Simulation summary

[ωB97X-D3(BJ)] encounter complex of NiCl2 and HI en route to the oxidative-addition product NiHCl2I in the gas phase, triplet state: iodine–hydrogen distance for the bond that the reaction cleaves = 1.61 Å, MBO(I–H) for the bond broken during the reaction = 0.96, r(Ni–I) for the bond made in the reaction = 2.63 Å, Mayer bond order (MBO) of the Ni–I bond created during the reaction = 0.52, r(Ni–H) for the bond made in the reaction = 3.24 Å, Mayer bond order (MBO) of the Ni–H bond created during the reaction = 0.00